## Cs3GaF6 (R-3)
HISS+SOC results
theoretical band gap: 9.07 eV

## GdCo2B2 (I4/mmm, No. 139)
PBEsol+SOC results
density of states within about 0.2 eV of the Fermi level: 0.359 states/eV per atom
largest spin moment on one atom: 6.763 μB
largest orbital moment on one atom, in size: 0.030 μB

## Na2AgCl3 (Immm), (100) surface, 7.9 Å film
r2SCAN meta-GGA results
theoretical band gap: 2.65 eV

## CdHgAsBr (Pmma), sheet, 1 layer
r2SCAN+D3(BJ) results
cleavage energy: 0.38 J/m²